Computed values

CrB-type NbB (Cmcm) (-1% uniaxial strain parallel to [100]) was studied in PET-OMAD-S (machine-learned potential), where its strain energy per atom equals 1.199 meV atom⁻¹ and its tension-positive uniaxial stress equals -3.424 GPa.
Sr2GaP2O8F2 (P21/c) (+0.75% biaxial strain in the (001) plane) was studied in DFT (PBEsol), where its strain energy per atom equals 0.641 meV atom⁻¹ and its average of the two in-plane principal stresses (tension taken as positive) equals 1.046 GPa.
Within DFT (PBEsol), Ga3In3P2Sb4 (Cm) ((001) biaxial strain, ε = -3%) is found to have a strain energy per atom of 18.82 meV atom⁻¹ and an average of the two in-plane principal stresses (tension taken as positive) of -3.613 GPa.
Within r2SCAN meta-GGA, Ga4AlInN6 (Cmmm) (uniaxial [001] strain of +1.6%, laterally clamped) is found to have a strain energy per atom of 2.588 meV atom⁻¹ and a tension-positive uniaxial stress of 5.112 GPa.
Cs2UO2Cl4 (C2/m) ((010) biaxial strain, ε = +1.5%) was studied in DFT (PBEsol), where its strain energy per atom equals 0.972 meV atom⁻¹ and its average of the two in-plane principal stresses (tension taken as positive) equals 0.357 GPa.
Within Stillinger-Weber (force field), ordered CdS0.5Se0.25Te0.25 (P3m1) (-3% uniaxial strain parallel to [0001]) is found to have a strain energy per atom of 6.903 meV atom⁻¹ and a tension-positive uniaxial stress of -2.653 GPa.
Within PET-MAD-S 1.6 (machine-learned potential), Sc2ZnSb4 (P-4m2) (biaxially strained by +1.6% in the (001) plane, cell otherwise fixed) is found to have a strain energy per atom of 6.463 meV atom⁻¹ and an average of the two in-plane principal stresses (tension taken as positive) of 2.582 GPa.
Within SevenNet-l3i5 (machine-learned potential), Mg2Sc2O5 (P63/mmc) (uniaxial [1-100] strain of -4.5%, laterally clamped) is found to have a strain energy per atom of 19.53 meV atom⁻¹ and a tension-positive uniaxial stress of -11.40 GPa.